LAK + Boltzmann transport with a constant mean free path predicts that indium triphosphide [R-3m] (at the r2SCAN equilibrium geometry) (remark: not checked against measurements; its Fermi surface is small, so slight doping could change this greatly) has a transverse orbital magnetoresistance Δρ/ρ (averaged over three axes, with field times mean free path at 100 T nm) of 1.9 %, a transverse orbital magnetoresistance Δρ/ρ (averaged over three axes, with field times mean free path at 1000 T nm) of 110 %, a longitudinal orbital magnetoresistance Δρ/ρ (averaged over three axes, with field times mean free path at 100 T nm) of 0.28 % and a longitudinal orbital magnetoresistance Δρ/ρ (averaged over three axes, with field times mean free path at 1000 T nm) of 2.7 %.